Within RPBE//rev-vdW-DF2, flake-C13 adsorbed on Ru(10-15) (flake-C13: three fused rings of six bare carbon atoms, around one that they share) (remark: the same calculation in rev-vdW-DF2 missed its lab check) is found to have a reaction energy of formation from gaseous CH4 and gaseous H2 of 22.81 eV.